Calculated properties

- amorphous InGaZnO4 (cooled at 270 K/ps), Zn atom (bonded to 4 O; 3.89 Å from the defect) at an O vacancy holding one H (charge -1; as H on metal; the missing O was bonded to 2 In, 1 Ga and 1 Zn; nearest metals Ga at 1.8 Å, Zn at 1.9 Å, In at 2.3 Å, In at 3.5 Å and In at 3.6 Å): LAK on r2SCAN geometries (remark: such values missed their lab check; a learned potential made the glass; metals trap two of the electrons, and in HSE06 such forms are almost never as stable as charge +1; includes a lasting rearrangement of the glass) nuclear quadrupole coupling constant C_Q of ⁶⁷Zn 20.6 MHz
- amorphous mixed oxide of indium, gallium and zinc in the atomic proportions 3:1:2, Zn atom (bonded to 5 O at 1.93 to 2.26 Å), defect-free, quenched sample 6: LAK on r2SCAN geometries (remark: such values missed their lab check; a learned potential made the glass) nuclear quadrupole coupling constant C_Q of ⁶⁷Zn 14.5 MHz